First-principles data

amorphous HfO2 with 6.7 F atoms/nm², F atom (bonded to Hf of the surface) of reacted F2 (split into 2 × F (on Hf)), coverage 0.84 × 10¹⁴ cm⁻² by HSE06 ΔSCF on r²SCAN+rVV10 geometries (remark: not checked against measurements; one small patch, and a learned potential made the glass; the surface is metastable, as it has a lower form; other products may be lower) → F 1s core-level shift with respect to F bound to another F in gaseous F2 -7.67 eV